First-principles data

Within r²SCAN+U, BaCuAs2O7 (P21/c) is found to have a magnitude of the Cu quadrupole coupling constant of 82.3 MHz and a maximum copper nuclear quadrupole resonance (NQR) frequency of 41.2 MHz.
CuZnP (C2) was studied in DFT (r2SCAN), where its magnitude of the Zn quadrupole coupling constant equals 11.2 MHz, its maximum zinc nuclear quadrupole resonance (NQR) frequency equals 3.25 MHz, its EFG V_zz (P) equals 1.79 ×10²¹ V/m² and its asymmetry parameter of the electric field gradient at P equals 0.24.
Within DFT (r2SCAN), CrPd5Cu2 (Pbam) is found to have a magnitude of the Cu quadrupole coupling constant of 4.87 MHz and a maximum copper nuclear quadrupole resonance (NQR) frequency of 2.58 MHz.
C17H18ClNO (P-1, No. 2) was studied in r²SCAN+rVV10, where its magnitude of the N quadrupole coupling constant equals 3.14 MHz, its maximum nitrogen nuclear quadrupole resonance (NQR) frequency equals 2.46 MHz, its EFG V_zz (Cl) equals 35.2 ×10²¹ V/m², its asymmetry parameter of the electric field gradient at Cl equals 0.13, its magnitude of the Cl quadrupole coupling constant equals 69.5 MHz and its maximum chlorine nuclear quadrupole resonance (NQR) frequency equals 34.9 MHz.